the strontium magnesium bromide SrMg₂Br₆ (P3̄1m) was studied in DFT-r2SCAN, where its shear modulus G equals 13 GPa and its Young's modulus (Y) equals 34 GPa.